PBEsol run on Y2ZrC3 (I4/mmm, tetragonal) finished: bulk modulus K = 156 GPa
PBEsol run on Ta3Pd (Pm-3n, cubic) finished: bulk modulus K = 225 GPa
SevenNet-0 (machine-learned potential) run on RbCdAs (P4/nmm, tetragonal) finished: bulk modulus K = 12 GPa
PBEsol run on MgGeP2O8 (C2/m, monoclinic) finished: bulk modulus K = 93 GPa
r²SCAN run on Ba2ScZrO6 (Fm-3m, cubic) finished: bulk modulus K = 142 GPa
SevenNet-l3i5 (machine-learned potential) run on Ag5InO4 (P2/m) (remark: doubtful: it relaxed to a cell whose proportions differ from the given one's by over 8%) finished: bulk modulus K = 95 GPa
MACE-MPA-0 (machine-learned potential) run on CaB2TiO6 (R-3c, rhombohedral) finished: bulk modulus K = 117 GPa
PBEsol run on Cu5SnSi (P4/mmm, tetragonal) finished: bulk modulus K = 134 GPa
PBEsol run on BeCd4S5 (I-4m2, tetragonal) finished: bulk modulus K = 66 GPa
MACE-MPA-0 (machine-learned potential) run on V2W3 (R-3m, rhombohedral) finished: bulk modulus K = 304 GPa
HSEsol run on Ti3Pt2Al (P4/mmm, tetragonal) finished: bulk modulus K = 186 GPa
PET-OMAD-S (machine-learned potential) run on RbInS2 (I-4m2, tetragonal) finished: bulk modulus K = 34 GPa
PBEsol run on Sc2HfInC (P4/mmm, tetragonal) finished: bulk modulus K = 122 GPa
SevenNet-0 (machine-learned potential) run on Ga3Al2As2Sb3 (R3m) finished: bulk modulus K = 49 GPa
GAM run on CdHg2TeSSe (P21, monoclinic) finished: bulk modulus K = 34 GPa
PBEsol run on Mn5Si (R32) finished: bulk modulus K = 273 GPa
PBEsol run on Lu2MoO6 (I-42m) finished: bulk modulus K = 141 GPa
MACE-MPA-0+D3(BJ) (machine-learned potential) run on Y2OS2 (Cmc21, orthorhombic) finished: bulk modulus K = 92 GPa
PET-OMAD-S (machine-learned potential) run on AuSnAs (P3m1, trigonal) finished: bulk modulus K = 78 GPa
PBEsol run on CaLaPdCu (F-43m, cubic) finished: bulk modulus K = 64 GPa
MACE-MPA-0 (machine-learned potential) run on LaLu3S8 (P1, triclinic) finished: bulk modulus K = 72 GPa
PET-MAD-S 1.6 (machine-learned potential) run on Cd3Sn3Se2Te4 (C2/m) finished: bulk modulus K = 41 GPa
LDA+U run on Li2CaTiO4 (I-42m, tetragonal) finished: bulk modulus K = 100 GPa
PET-OMat-S (machine-learned potential) run on Ba2Au (Amm2, orthorhombic) finished: bulk modulus K = 18 GPa
PBEsol run on HgCd3STe3 (P3m1, trigonal) finished: bulk modulus K = 44 GPa
PBEsol run on RbLuSe2 (R-3m, rhombohedral) finished: bulk modulus K = 41 GPa
PET-OMat-S (machine-learned potential) run on YTaB4 (P6/mmm, hexagonal) finished: bulk modulus K = 216 GPa
MACE-MPA-0 (machine-learned potential) run on Cs2SiH6 (Fm-3m) finished: bulk modulus K = 22 GPa
r²SCAN run on Os2AlInO8 (P-1, triclinic) (remark: doubtful) finished: bulk modulus K = 229 GPa
PET-OMat-S (machine-learned potential) run on HfWTi2Si4 (Pm, monoclinic) finished: bulk modulus K = 164 GPa
r²SCAN run on ScInW2N6 (Pm, monoclinic) finished: bulk modulus K = 118 GPa
PBEsol run on Ti2Ni2GeSi (R3m, rhombohedral) finished: bulk modulus K = 166 GPa